We ran DFT-r2SCAN on BGa3Al4N8 [P3m1] and found that its m_h* (harmonic average over directions) is 0.724 m_e.
We ran DFT-PBEsol on Rb2Zn2OSe2 [C2/m] and found that its m_h* (harmonic average over directions) is 0.572 m_e, its arithmetic mean of the Voigt and Reuss shear moduli is 18.55 GPa, its Young's modulus (Voigt–Reuss–Hill average) is 46.31 GPa, its largest normal-mode wavenumber at the simulation cell's Brillouin-zone center is 636.3 cm^-1, its Poisson's ratio ν_H in the Hill approximation is 0.248 and its longitudinal wave speed c_L in a polycrystal is 3.391 km s⁻¹.
When ScSi2NbO8 [I-4m2] is calculated with DFT-PBEsol, the m_h* (harmonic average over directions) is 2.470 m_e, the arithmetic mean of the Voigt and Reuss shear moduli is 105.8 GPa, the Young's modulus (Voigt–Reuss–Hill average) is 274.1 GPa, the elastic stiffness coefficient c11 is 402.5 GPa and the elastic stiffness coefficient c12 is 77.36 GPa.
When In5GaAs2P4 [C2] is calculated with DFT-PBEsol, the m_h* (harmonic average over directions) is 0.078 m_e.
When BaO4I2 [Ccce] is calculated with SOGGA, the m_h* (harmonic average over directions) is 1.187 m_e.
When KSnF3 (potassium trifluorostannate(II)) [P21/m] is calculated with DFT-PBEsol (remark: doubtful), the m_h* (harmonic average over directions) is 2.511 m_e.
We ran BLYP on Cu2SiSe3 [Cmc21] and found that its m_h* (harmonic average over directions) is 0.655 m_e.
When Pb3CdSSe3 [Imm2] is calculated with DFT (LDA), the m_h* (harmonic average over directions) is 0.221 m_e.
We ran M11-L on Ge5HfN8 [R-3m] and found that its m_h* (harmonic average over directions) is 0.370 m_e.
When lead manganese fluoride (PbMnF6) [R-3m] is calculated with r²SCAN+rVV10 (remark: doubtful), the m_h* (harmonic average over directions) is 3.183 m_e.
We ran DFT-r2SCAN on InAlB2N4 [I-42m] (remark: doubtful) and found that its m_h* (harmonic average over directions) is 0.621 m_e.
When CuInSiTe4 [I-4] is calculated with DFT-r2SCAN, the m_h* (harmonic average over directions) is 0.283 m_e.
We ran DFT-r2SCAN on rubidium yttrium gallium bromide (Rb2YGaBr6) [R-3] (remark: doubtful) and found that its m_h* (harmonic average over directions) is 0.849 m_e.
We ran mBJ on Ba3HfZrSnO9 [P3m1] (remark: doubtful) and found that its m_h* (harmonic average over directions) is 1.431 m_e.
When Cd2SnSiP4 [I-4] is calculated with DFT-r2SCAN, the m_h* (harmonic average over directions) is 0.319 m_e.
We ran DFT-r2SCAN on gallium scandium aluminum nitride (Ga2Sc2AlN5) [R3m] and found that its m_h* (harmonic average over directions) is 0.691 m_e.